Simulation summary

* Be4B (P4/nmm): r2SCAN+rVV10 cohesive energy per atom 4.38 eV/atom
* double perovskite strontium yttrium niobate: r2SCAN cohesive energy per atom 6.51 eV/atom
* In2Te3 (Imm2), on the r2SCAN+rVV10 structure: RPA cohesive energy per atom 2.71 eV/atom; vs observed: In2Te3 (F-43m): cohesive energy 2.72 eV per atom (heats of formation)
* SrMg3SiN4 (I4_1/a, tetragonal): r2SCAN+rVV10 cohesive energy per atom 4.72 eV/atom